zinc-blende GaAs (F-43m), C on As's site next to a vacancy of As, charge +1, spin 1/2, about Cs symmetry
functional: r2SCAN on HSE06 geometries
remark: this charge is never the stable one
net spin on all the As atoms: 0.24 electrons
net spin on all the C atoms: 0.00 electrons
net spin on all the Ga atoms: 0.76 electrons

amorphous indium zinc oxide with an atomic In:Zn ratio of 1:2, In atom (bonded to 6 O; to 5 O without the defect; 3.42 Å from the defect) at an O vacancy (charge +2; the missing O was bonded to 1 In and 3 Zn; nearest metals Zn at 2.3 Å, In at 2.4 Å, Zn at 2.8 Å, Zn at 2.9 Å and Zn at 3.0 Å)
functional: LAK on r2SCAN geometries
remark: such values missed their lab check, which had only other elements; a learned potential made the glass; the sign means little, as η is near 1
quadrupole coupling C_Q of ¹¹⁵In: -279 MHz

unsaturated Ge bond with Ge_2Si back-bonds near the SiO2/Si0.25Ge0.75(001) interface, Si0.25Ge0.75 being strain-free, 0.5 Å into the Si0.25Ge0.75 from interface 2, total charge +1, reaction: Ge-H → bare Ge + H in a nearby bond
functional: HISS + transition-state theory with a kT/h prefactor
remark: one path at one site in one model; the products have a lower arrangement; the same calculation in HSE06 missed its lab check
log10 of the zero-point-corrected reverse rate per second (at 125 °C): 4.0
log10 of the zero-point-corrected reverse rate per second (at 400 °C): 7.9

heterostructure of monolayer ZrS2 on polar monolayer CuInP2Se6, √3×√3/1×1 supercell, twist angle 30°, polar layer strained to match, its polarization pointing away from ZrS2, which is on its Cu-free side
functional: optB86b-vdW
remark: not checked against measurements
valence band maximum relative to the vacuum above: -5.845 eV
conduction band minimum relative to the vacuum above: -5.470 eV

reaction Ru(CH2CHCHCH2)(PhEt)* → Ru(CH2CHCHCH)(PhEt)* + H* on Ru(10-11), PhEt: ethylbenzene
functional: r2SCAN+rVV10//rev-vdW-DF2
remark: the same calculation in rev-vdW-DF2 missed its lab check
energy of the transition state relative to the gas-phase reactant: -5.34 eV

bare a-Al2O3 surface, Cl atom (bonded to Al of the surface) of reacted SiH2Cl2 (split into ClH2Si (on O) and Cl (on Al)), adsorbate coverage of 0.90 per nm²
functional: r2SCAN on r2SCAN+rVV10 geometries
remark: one small patch, and a learned potential made the glass; other products may be lower
Bader charge of Cl (ground state): -0.82 e
Bader charge of Cl (with the core hole, counting its charge): 0.03 e
adsorbate's gain of Bader electrons with the core hole (which overstates the charge transfer): 0.13

cubic In2O3, Mg_In–Hf_In center, charge 0, on the In site with 6 O at 2.13 to 2.23 Å and the In site with 6 O at 2.18 Å, atom: Mg with 6 O at 2.11 to 2.25 Å, part of the defect
functional: r²SCAN
Bader charge of Mg (ground state): 1.70 e

amorphous In-Ga-Zn-O (In:Ga:Zn = 1:1:4), O atom (bonded to 2 In and 2 Zn; 3.98 Å from the defect) at interstitial H (charge -1; as H on metal; nearest metals Zn at 1.8 Å, Ga at 1.8 Å, Zn at 2.2 Å, Zn at 2.5 Å and Zn at 2.7 Å)
functional: r²SCAN
remark: not checked against measurements; a learned potential made the glass; usually not the lowest form at this charge; without the cell's charged background, about 0.2 eV higher per unit of positive charge; with the core hole its sign may differ
initial-state O 1s binding-energy shift (relative to its element's mean in the defect-free film): 0.42 eV
initial-state O 1s binding-energy shift (relative to the same atom without the defect): 0.15 eV

amorphous In-Zn oxide (In:Zn = 5:1), In atom (bonded to 6 O; 2.78 Å from the defect) at interstitial H (charge +1; as a hydroxyl; nearest metals Zn at 2.4 Å, In at 2.6 Å, In at 2.7 Å, In at 2.8 Å and Zn at 2.8 Å)
functional: r²SCAN
remark: such values missed their lab check, which had only other elements; a learned potential made the glass
quadrupole coupling C_Q of ¹¹⁵In: -252 MHz
field-gradient asymmetry η: 0.52

amorphous In-Zn oxide (In:Zn = 1:3), Zn atom (neighbours O at 1.86, 1.94, 1.97 and 2.06 Å; nearest metal In at 2.96 Å; 2.44 Å from the defect) at interstitial H (charge +1; as a hydroxyl; nearest metals Zn at 2.4 Å, Zn at 2.4 Å, Zn at 2.6 Å, Zn at 2.6 Å and In at 2.6 Å)
functional: HSE06 on r2SCAN geometries
remark: such values missed their lab check; a learned potential made the glass
quadrupole coupling C_Q of ⁶⁷Zn: 25.6 MHz
field-gradient asymmetry η: 0.70

TiC (Fm-3m), dissolved Os, rich limits set by the pure elements or spontaneous vacancies, ignoring other compounds
functional: PBEsol on r2SCAN geometries
remark: not checked against measurements
equilibrium activation energy of diffusion as an interstitial, from its most stable site (Ti-rich): 8.39 eV
equilibrium activation energy of diffusion as an interstitial, from its most stable site (C-rich): 9.06 eV

cubic Y2O3 (Ia-3), Hf on Y's site, on the Y site with 6 O neighbours at a mean 2.28 Å, net spin 1 μB at charge 0 and 0 μB at charge -1, in a metastable form at charge -1
functional: HISS
remark: a lower electronic state was found; the host also self-traps holes; such values missed their lab check
emission width at 0 K (hole capture at charge -1): 0.51 eV

monoclinic As2Se3 (P21/c, monoclinic), Ba_As center, Wyckoff site 4e with 3 Se neighbors at an average distance of 2.42 Å, chemical potentials set to those of the pure elements
functional: HSE
remark: not checked against measurements
formation energy with Fermi level in mid gap: -2.95 eV
most stable charge with Fermi level in mid gap: -1 e
formation energy with Fermi level at valence band top (charge +1): -3.85 eV
formation energy with Fermi level at valence band top (charge -1): -1.94 eV

substitutionally Ga-doped MgZnO2 (Pmc21), Ga_Zn on 3.12% of the Zn sites, 6.6×10²⁰ cm⁻³, chemically ordered alloy, periodic neutral impurities, r2SCAN lattice of the undoped host, spin-orbit coupling neglected
functional: LAK on r2SCAN geometries
remark: not checked against measurements
dopant scattering potential for electrons (rms matrix element times cell volume, between states 0.56 Å⁻¹ apart and 0.78 eV from the band edge): 93 eV Å³

HfZrO4 (Pc), Al on Zr's site next to a vacancy of O, polar orthorhombic phase, Hf and Zr in alternate (001) planes, charge 0, spin 1/2, on the O site with 2 Hf and 2 Zr at a mean 2.19 Å, about C1 symmetry
functional: PBEsol on HSE06 geometries
net spin on all the Al atoms: 0.00 electrons
net spin on all the Hf atoms: 0.32 electrons
net spin on all the O atoms: 0.32 electrons
net spin on all the Zr atoms: 0.36 electrons

cubic BN, Fe_B center, within the relaxation time approximation at 300 K, 1 × 10^20 defects per cm^3, each with charge -2 and 3 unpaired electrons, no scattering by free carriers
functional: r2SCAN + T-matrix and Boltzmann transport
remark: this method missed its lab check on dopants that give free carriers; the defect's scattering is probably a little low; leaves out scattering by the defect's spin or reorientation
phonon frequency (below which 50% of the heat is carried): 9.3 THz
phonon mean free path (below which 50% of the heat is carried): 120 nm

amorphous In-Ga-Zn-O (In:Ga:Zn = 1:3:2), Ga atom (bonded to 4 O at 1.82 to 1.91 Å), defect-free quenched configuration #6
functional: LAK on r2SCAN geometries
remark: such values missed their lab check; a learned potential made the glass
quadrupole coupling C_Q of ⁷¹Ga: 17.2 MHz

bare monoclinic HfO2(-111), C atom (bonded to 2 F and C, and to Hf of the surface) of intact adsorbed hexafluorobutadiene, coverage 0.76 per nm²
functional: PBEsol ΔSCF on r2SCAN+rVV10 geometries
remark: its lab check passed, but had no case like this; at best metastable, as a reacted form is lower
core-level C 1s binding energy (from the vacuum level of the adsorbate-free surface, calibrated to one measured line): 293.19 eV

amorphous In-Ga oxide (In:Ga = 1:2), O atom (bonded to 1 In and 2 Ga; 2.85 Å from the defect) at interstitial H (charge +1; as a hydroxyl; nearest metals Ga at 2.5 Å, Ga at 2.6 Å, Ga at 2.8 Å, Ga at 2.9 Å and In at 3.1 Å)
functional: HSE06 on r2SCAN geometries
remark: such values missed their lab check; a learned potential made the glass; includes a lasting rearrangement of the glass
quadrupole coupling C_Q of ¹⁷O: 3.52 MHz

amorphous In-Ga-Zn oxide (In:Ga:Zn = 2:1:3), Ga atom (with a share of the trapped electrons; neighbours O at 1.88, 1.93 and 1.96 Å; nearest metal Zn at 2.65 Å; 1.74 Å from the defect) at an O vacancy holding one H (charge -1; as H on metal; the missing O was bonded to 1 In, 1 Ga and 1 Zn; nearest metals Zn at 1.7 Å, Ga at 1.7 Å, In at 2.3 Å, In at 2.8 Å and Zn at 3.2 Å)
functional: r2SCAN ΔSCF
remark: not checked against measurements; a learned potential made the glass; it may ionize in a larger cell; metals trap two of the electrons, and in HSE06 such forms are almost never as stable as charge +1; without the cell's charged background, about 0.2 eV higher per unit of positive charge
core-level Ga 2p binding-energy shift (relative to its element's mean in the defect-free film): -0.87 eV

interstitial O near the interface of amorphous Al2O3 on amorphous InGa3Zn2O8, 1.9 Å into the amorphous InGa3Zn2O8 from interface 1, bonded to 2 Ga + 1 Zn at charge +1, bonded to 1 Ga + 1 In + 1 Zn at charge -2
functional: TASK
remark: one site in one model; includes a wider rearrangement of the stack; the defect moves or rebonds away from this site; not converged with the cell's size; its depth differs with its charge; the same calculation in HSE06 missed its lab check
effective correlation energy U (charge -1): -1.51 eV

InAl3P4 (P-43m), Ta on Al's site, an ordered alloy
functional: r2SCAN with HSE06 band edges
highest stable charge: 2 e
lowest stable charge: 0.00 e

water-phase oxidation of Si-H in the SiGe model cluster SiH2(GeH3)-H by peroxyacetic acid with HF, 3 extra explicit H2O, preassociated etchant at 1 mol/L, multistep oxidation
functional: r2SCAN-D4/SMD//B3LYP-D4
remark: this method missed its lab check; no saddle was found, so a constrained structure stands in for it; in ωB97M-V/SMD it lies below a neighboring minimum, so is no barrier from that side
Gibbs energy of the first transition state relative to the separated reactants (Si-O forms and H transfer, 25 °C): 92.0 kJ/mol

aqueous cleavage of the Si-Ge bond of Si(OH)2-Ge on an edge of a ten-atom cage cut from silicon and capped with H, as on a (100) face, with Si elsewhere (a cluster model of SiGe) by F⁻, explicit solvation by 3 further H2O, 1 mol dm⁻³ etchant, by an associative mechanism
functional: ωB97M-V/SMD//B3LYP-D4
remark: this method missed its lab check
Gibbs energy of the product complex relative to the separated reactants (25 °C): -49.3 kJ/mol